Simulation summary

Formula & Symmetry & Case & Functional & Largest shift of a host atom [Å] \\
\hline
YUO4 & I41/amd & neutral Li interstitial, 24-atom cell & PBEsol & 0.133 \\
tetragonal C₄CaO₄ & I4₁/amd & neutral V(C) (3-fold site), 36-atom cell & HSE06 & 0.889 \\
orthorhombic Ga₃Y₄Zn & Pmm2 & neutral V(Ga) (site 1 of 3), 32-atom cell & r2SCAN & 0.091 \\
NaAgF6 & R-3 & neutral F vacancy, 32-atom cell & r2SCAN & 0.666 \\
monoclinic La₄LuO₉Y & Cm & neutral Oᵢ, 30-atom cell & HSE06 & 1.090 \\
trigonal O₆PbSrTe & P312 & neutral Srᵢ, 27-atom cell & r2SCAN & 1.974 \\
Rh3Bi2S2 & I213 & neutral H interstitial, 28-atom cell & r2SCAN & 0.428 \\
tetragonal Nb₁₄SnZn & P4/mmm & neutral V(Nb) (site 5 of 5), 32-atom cell & r2SCAN & 0.126 \\
tetragonal Cd₂GeSe₄ & I4̄ & neutral Cdᵢ, 35-atom cell & r2SCAN & 0.363 \\
orthorhombic AuLa₂Mg₄Pd & Amm2 & neutral Nᵢ, 32-atom cell & r2SCAN & 0.437 \\
orthorhombic Ca₅Ga₃ & Fmmm & neutral V(Ga) (site 2 of 3), 32-atom cell & r2SCAN & 0.164 \\
Ba3Ti2MnO9 & P-3m1 & neutral O interstitial, 45-atom cell & r2SCAN & 0.693 \\
orthorhombic AgF₅Mg₂ & Cmcm & neutral Oᵢ, 48-atom cell & r2SCAN & 0.454 \\
orthorhombic CaMg₃O₄ & Pmmm & neutral Oᵢ, 32-atom cell & HSE06 & 0.686 \\
monoclinic AlMo₆Ti & C2/m & neutral Cᵢ, 24-atom cell & r2SCAN & 0.373 \\
tetragonal CNi₆Zn₂ & P4/mmm & neutral Oᵢ, 36-atom cell & r2SCAN & 0.307 \\
triclinic CdPb₃SSe₃ & P1 & neutral Hᵢ, 32-atom cell & r2SCAN & 0.466 \\
BaGaAlS4 & P4/nbm & neutral Ga interstitial, 28-atom cell & r2SCAN & 0.267 \\
tetragonal ordered Mg₀.₄Zn₀.₆S & I4̄m2 & neutral Oᵢ, 50-atom cell & HSE06 & 0.576 \\
tetragonal Al₃Ni₂V & P4/mmm & neutral Nᵢ, 24-atom cell & r2SCAN & 0.073 \\
tetragonal Al₅NbNiRu₅ & I4̄m2 & neutral Nᵢ, 24-atom cell & r2SCAN & 0.336 \\
monoclinic Si₂Sn & P2/m & neutral Snᵢ, 24-atom cell & r2SCAN & 1.771 \\
rhombohedral GeMgO₆Sc₂ & R3 & neutral Oᵢ, 40-atom cell & r2SCAN & 0.673 \\
orthorhombic ordered ZnSe₀.₇₅Te₀.₂₅ & Pmm2 & neutral Hᵢ, 32-atom cell & r2SCAN+D3(BJ) & 0.319 \\